{"formula": "TiN(100) (bare) versus OH-terminated a-SiO₂ at 4.1 per nm²", "case": "initial uptake of HfCl4 after the inhibitor butanal (100 Pa; a layer with a one-molecule gap in each cell wherever it stays), 10 Pa precursor partial pressure", "xc": "transition-state theory on r²SCAN+rVV10 (no better than guessing on published processes)", "remark": "this method missed its lab check on sticking probabilities; first steps on ideal surfaces, not a film's selectivity; one patch of a glass that a learned potential made; the limits are for a further step that takes 1 s or no time; the slab has a lower form; this approach missed its lab check on selectivity; uptake on TiN(100) is rough", "lower bound on log₁₀(r_TiN(100)/r_SiO₂) at 350 °C": -2.3, "upper limit of lg(R_TiN(100)/R_SiO₂) at T = 350 °C": -0.4}